Calculated properties

We ran HSE on orthorhombic ordered Ba₀.₅Sr₀.₅Mg₂ (space group Imm2) and found that its calculated band gap is 0.00 eV.
We ran r²SCAN on cubic Au₄Pb₄BiSb₃ (space group P4̄3m) (remark: doubtful) and found that its density of electronic states g(E) within roughly 0.4 eV on either side of the Fermi level is 0.295 states/eV per atom.
When tetragonal CaAuNiGe₂ (space group I4̄m2) is calculated with GGA-PBEsol, the density of electronic states g(E) within roughly 0.2 eV on either side of the Fermi level is 0.546 states/eV per atom.
When monoclinic Cs₂BaCd₂Se₄ (space group C2/m) (+2.4% [100] uniaxial strain) is calculated with GGA-PBEsol, the volume per atom is 34.6 Å3/atom.